Ba2 Ga1 In2 [C2/m] | r2SCAN | imaginary dielectric function ε2 (interband only) at 3 eV: 9.8 | imaginary dielectric function ε2 (interband only) at 5 eV: 5.2
Cu2 Pd1 Y3 [Cmmm] | r2SCAN | imaginary dielectric function ε2 (interband only) at 3 eV: 5.9 | imaginary dielectric function ε2 (interband only) at 5 eV: 9.9
Mg1 Sb2 Sr1 [P4/nmm] | r²SCAN+rVV10 | imaginary dielectric function ε2 (interband only) at 0.5 eV: 1.7 | imaginary dielectric function ε2 (interband only) at 0.75 eV: 12 | imaginary dielectric function ε2 (interband only) at 1 eV: 3.7 | imaginary dielectric function ε2 (interband only) at 1.25 eV: 1.9 | imaginary dielectric function ε2 (interband only) at 1.5 eV: 1.7 | imaginary dielectric function ε2 (interband only) at 2 eV: 2.4
ScMgZn17 [R3m] | r2SCAN | imaginary dielectric function ε2 (interband only) at 0.5 eV: 172 | imaginary dielectric function ε2 (interband only) at 0.75 eV: 103 | imaginary dielectric function ε2 (interband only) at 1 eV: 59 | imaginary dielectric function ε2 (interband only) at 1.25 eV: 41 | imaginary dielectric function ε2 (interband only) at 1.5 eV: 36 | imaginary dielectric function ε2 (interband only) at 2 eV: 38
B1 Ir1 Zn1 [P2_1/m] | r2SCAN | imaginary dielectric function ε2 (interband only) at 0.5 eV: 9.5 | imaginary dielectric function ε2 (interband only) at 0.75 eV: 8.9 | imaginary dielectric function ε2 (interband only) at 1 eV: 11 | imaginary dielectric function ε2 (interband only) at 1.25 eV: 12 | imaginary dielectric function ε2 (interband only) at 1.5 eV: 15 | imaginary dielectric function ε2 (interband only) at 2 eV: 19
In6 Ni4 Y1 [I-42m] | r2SCAN | imaginary dielectric function ε2 (interband only) at 3 eV: 17 | imaginary dielectric function ε2 (interband only) at 5 eV: 7.5
N2 P1 Zr4 [Cmcm] | r2SCAN | imaginary dielectric function ε2 (interband only) at 3 eV: 11 | imaginary dielectric function ε2 (interband only) at 5 eV: 8.6
Ag1 Ba3 Pt8 [R3m] | r2SCAN | imaginary dielectric function ε2 (interband only) at 3 eV: 11 | imaginary dielectric function ε2 (interband only) at 5 eV: 7.3
C1 Ga1 Ta2 [R-3m] | r2SCAN | imaginary dielectric function ε2 (interband only) at 0.5 eV: 60 | imaginary dielectric function ε2 (interband only) at 0.75 eV: 49 | imaginary dielectric function ε2 (interband only) at 1 eV: 36 | imaginary dielectric function ε2 (interband only) at 1.25 eV: 25 | imaginary dielectric function ε2 (interband only) at 1.5 eV: 17 | imaginary dielectric function ε2 (interband only) at 2 eV: 17
C6 Hf1 Ti5 [C2/m] | r2SCAN | imaginary dielectric function ε2 (interband only) at 0.5 eV: 32 | imaginary dielectric function ε2 (interband only) at 0.75 eV: 32 | imaginary dielectric function ε2 (interband only) at 1 eV: 26 | imaginary dielectric function ε2 (interband only) at 1.25 eV: 21 | imaginary dielectric function ε2 (interband only) at 1.5 eV: 18 | imaginary dielectric function ε2 (interband only) at 2 eV: 17
Ga4 Ir1 Rh1 Y2 [Amm2] | r2SCAN | imaginary dielectric function ε2 (interband only) at 3 eV: 12 | imaginary dielectric function ε2 (interband only) at 5 eV: 9.8
Ga16 Ni3 Y4 [P4/mmm] | r2SCAN | imaginary dielectric function ε2 (interband only) at 0.5 eV: 59 | imaginary dielectric function ε2 (interband only) at 0.75 eV: 51 | imaginary dielectric function ε2 (interband only) at 1 eV: 47 | imaginary dielectric function ε2 (interband only) at 1.25 eV: 41 | imaginary dielectric function ε2 (interband only) at 1.5 eV: 37 | imaginary dielectric function ε2 (interband only) at 2 eV: 31
Rh3Zn2Ge2 [R-3m] | r2SCAN | imaginary dielectric function ε2 (interband only) at 0.5 eV: 59 | imaginary dielectric function ε2 (interband only) at 0.75 eV: 25 | imaginary dielectric function ε2 (interband only) at 1 eV: 15 | imaginary dielectric function ε2 (interband only) at 1.25 eV: 12 | imaginary dielectric function ε2 (interband only) at 1.5 eV: 21 | imaginary dielectric function ε2 (interband only) at 2 eV: 20
Ce1 Pd2 Si2 [I4/mmm] | r2SCAN | imaginary dielectric function ε2 (interband only) at 3 eV: 7.5 | imaginary dielectric function ε2 (interband only) at 5 eV: 8.2
Ti4C2Se [Cmcm] | r2SCAN | imaginary dielectric function ε2 (interband only) at 3 eV: 11 | imaginary dielectric function ε2 (interband only) at 5 eV: 9.6
Cu4 Ga1 Mn1 [Cmmm] | r2SCAN | imaginary dielectric function ε2 (interband only) at 3 eV: 13 | imaginary dielectric function ε2 (interband only) at 5 eV: 8.3
B4 Ca5 Ni15 [P6_3/mmc] | r2SCAN | imaginary dielectric function ε2 (interband only) at 3 eV: 10 | imaginary dielectric function ε2 (interband only) at 5 eV: 6.5
TiGeSe [P4/nmm] | r2SCAN | imaginary dielectric function ε2 (interband only) at 3 eV: 21 | imaginary dielectric function ε2 (interband only) at 5 eV: 12
Ag3 Al1 Zn2 [P4/mmm] | r2SCAN | imaginary dielectric function ε2 (interband only) at 3 eV: 13 | imaginary dielectric function ε2 (interband only) at 5 eV: 2.4
Sc2MgTiO [P4/mmm] | r2SCAN | imaginary dielectric function ε2 (interband only) at 0.5 eV: 32 | imaginary dielectric function ε2 (interband only) at 0.75 eV: 44 | imaginary dielectric function ε2 (interband only) at 1 eV: 34 | imaginary dielectric function ε2 (interband only) at 1.25 eV: 24 | imaginary dielectric function ε2 (interband only) at 1.5 eV: 23 | imaginary dielectric function ε2 (interband only) at 2 eV: 14
Ga15 In2 Mg2 [R-3m] | r2SCAN | imaginary dielectric function ε2 (interband only) at 3 eV: 10 | imaginary dielectric function ε2 (interband only) at 5 eV: 2.1
Ba2 Ga3 Pd1 Sn4 [P-4m2] | r2SCAN | imaginary dielectric function ε2 (interband only) at 0.5 eV: 71 | imaginary dielectric function ε2 (interband only) at 0.75 eV: 42 | imaginary dielectric function ε2 (interband only) at 1 eV: 33 | imaginary dielectric function ε2 (interband only) at 1.25 eV: 26 | imaginary dielectric function ε2 (interband only) at 1.5 eV: 23 | imaginary dielectric function ε2 (interband only) at 2 eV: 19
Sc3 Te4 [R3m] | r²SCAN+rVV10 | imaginary dielectric function ε2 (interband only) at 3 eV: 11 | imaginary dielectric function ε2 (interband only) at 5 eV: 6.5
Ge1 In1 Pd5 [P4/mmm] | r2SCAN | imaginary dielectric function ε2 (interband only) at 3 eV: 9.0 | imaginary dielectric function ε2 (interband only) at 5 eV: 5.0